DFT results

Task: estimate the PBEsol result for ordered Zr$_{0.5}$Ti$_{0.5}$Si$_2$ (space group C2/m).
Answer: smallest first-neighbour distance of silicon 2.351 Å and maximum first-shell bond length around silicon 2.874 Å

Task: estimate the PBE result for NiSi$_8$Ti$_7$ (space group Cm).
Answer: smallest first-neighbour distance of silicon 2.386 Å and maximum first-shell bond length around silicon 2.966 Å

Q: What does PBE give for GeSiO4 (space group Cm)?
A: The smallest first-neighbour distance of silicon is 1.633 Å and the maximum first-shell bond length around silicon is 1.652 Å.

Q: What does r²SCAN give for ordered Ge$_{0.25}$Si$_{0.75}$ (space group P2/m)?
A: The smallest first-neighbour distance of silicon is 2.346 Å and the maximum first-shell bond length around silicon is 2.394 Å.